1. TiRhAs in P-62m, (10-10) facet, t_film = 5.6 Å: hybrid DFT (HSE06) theoretical band gap 0.00 eV
2. Pd2AuCu2 in C2/m, (001) facet, t_film = 12.9 Å: hybrid DFT (HSE06) (remark: doubtful) D(E) averaged from about 0.2 eV below to about 0.2 eV above EF 0.198 states/eV per atom
3. BaTiV2O8 in P-3m1, Br substitutional on O (1-fold site), 1 out of 24: DFT (PBEsol) (remark: doubtful: the cell isn't fully relaxed) net spin magnetisation per cell 0.757 Bohr magnetons, max. atomic spin moment ms 0.200 Bohr magnetons
4. W5MoAlNi in Pmm2: EAM (force field) bulk modulus B 273 GPa
5. Co3PdNi in Cmcm, (010) surface, 11.2 Å film: MS-B86bl E_vac − EF 4.28 eV
6. LaY5As6 in C2/m: MS-PBEl D(E) averaged from about 0.4 eV below to about 0.4 eV above EF 0.103 states/eV per atom
7. Cu8P in I4/mmm, (100) surface, 7.6 Å film: vdW-DF2 (remark: doubtful: it includes the strain energy of another functional's geometry) surface energy γ 1.00 J m⁻²
8. Hf4TiV2N7 in R3m, Zr substituting for Hf (site 4 of 4), 8.33% Zr: DFT (PBEsol) (remark: doubtful) D(E) averaged from about 0.4 eV below to about 0.4 eV above EF 0.430 states/eV per atom, spin polarization near EF 1.46 %, max. atomic spin moment ms 0.748 Bohr magnetons